Computed values

crystal	symmetry	case	functional	remark	result
TiRh4Zn2Ge	P4/mmm	+1% biaxial strain in the (001) plane	DFT-LDA	-	DOS within ~0.2 eV of E_F 0.339 states/eV per atom
In3GaP4	R-3m	at 3 GPa	HSE06 hybrid DFT	doubtful	DOS within ~0.2 eV of E_F 0.352 states/eV per atom
tetragonal LaAu₂Si₂	P4/nmm	in the UAu₂Si₂ lattice	PBEsol+SOC	-	DOS within ~0.2 eV of E_F 0.284 states/eV per atom
orthorhombic Zr₃GaN	Cmcm	+2% strain along [001], no Poisson relaxation	GGA-PBEsol	-	DOS within ~0.2 eV of E_F 0.598 states/eV per atom; E_strain 5.493 meV/atom; uniaxial stress (tension positive) 5.282 GPa